Simulation summary

hexagonal boron nitride, input structure in space group P63/mmc by LDA (VWN) (remark: doubtful: it includes the strain energy of another functional's geometry) → structural energy difference relative to the P-6m2 form 2.17 meV atom⁻¹
ordered In0.5Ga0.5N (Pna21, no. 33) by PET-OMAD-S (machine-learned potential) → structural energy difference relative to the P-6m2 form -287.5 meV atom⁻¹
ordered Mg0.5Zn0.5O (R-3m, no. 166) by rSCAN (remark: doubtful: it includes the strain energy of another functional's geometry) → structural energy difference relative to the P-6m2 form -10.10 meV atom⁻¹
TiCo (R-3m, no. 166) by DFT (LDA) (remark: doubtful: it includes the strain energy of another functional's geometry) → structural energy difference relative to the P-6m2 form -52.16 meV atom⁻¹